PBEsol gives a neutral Al vacancy in Ti7Al6 (R-3m) (52-atom cell) an average DOS within approximately ±0.4 eV of the Fermi level of 0.882 states/eV per atom.

r²SCAN+rVV10+SOC gives neutral V_Y in orthorhombic Ca-Y-Zn compound CaYZn4 (Immm, No. 71) (24-atom cell) an average DOS within approximately ±0.4 eV of the Fermi level of 0.600 states/eV per atom.

HSE06 predicts that As_Si (site 2 of 3) in orthorhombic lanthanum titanium iridium silicide (La2TiIr3Si4) (C222, No. 21) (1 in 12) has an average DOS within approximately ±0.4 eV of the Fermi level of 0.487 states/eV per atom.

PBEsol predicts that neutral Cu_i in trigonal In3As2Sb (P-3m1, No. 164) (24-atom cell) has an average DOS within approximately ±0.4 eV of the Fermi level of 0.444 states/eV per atom.

r²SCAN+SOC gives W_Mo (next to 8 Mo) in cubic Ta-Mo compound Ta3Mo5 (Im-3m, No. 229) (1 in 20) an average DOS within approximately ±0.4 eV of the Fermi level of 0.551 states/eV per atom.

r2SCAN predicts that Y_Yb in tetragonal Yb-Au compound YbAu2 (I4/mmm, No. 139) (1 in 9) (remark: doubtful) has an average DOS within approximately ±0.4 eV of the Fermi level of 4.490 states/eV per atom.

HSE06+D3(BJ) predicts that Cl_S (site 2 of 4) in monoclinic vanadium tin niobium sulfide (VSn2NbS8) (P2/m, No. 10) (1 in 16) has an average DOS within approximately ±0.4 eV of the Fermi level of 0.006 states/eV per atom, a net magnetic moment of the simulation cell (spin only) of 5 μ_B and a largest on-site spin moment of 1.789 μ_B.

r2SCAN predicts that Cd_Al (site 1 of 3) in tetragonal Sr-Mg-In-Al compound Sr2MgIn3Al4 (P-4m2, No. 115) (1 in 16) has an average DOS within approximately ±0.4 eV of the Fermi level of 0.248 states/eV per atom.

SOGGA predicts that tetragonal niobium rhodium silicide (NbRh5Si) (P4/mmm, No. 123) has an average DOS within approximately ±0.4 eV of the Fermi level of 0.749 states/eV per atom.

PBEsol predicts that P_N (site 3 of 3) in hexagonal tungsten molybdenum nitride (WMo4N5) (P-6m2, No. 187) (1 in 20) has an average DOS within approximately ±0.4 eV of the Fermi level of 0.533 states/eV per atom.

TASK gives orthorhombic Hf-Ti-Ni compound HfTiNi (Pnma, No. 62) an average DOS within approximately ±0.4 eV of the Fermi level of 0.709 states/eV per atom.

PBEsol gives neutral Mg_Ca in orthorhombic Ca-Mg-Rh compound CaMg4Rh (Pmma, No. 51) (24-atom cell) an average DOS within approximately ±0.4 eV of the Fermi level of 0.511 states/eV per atom.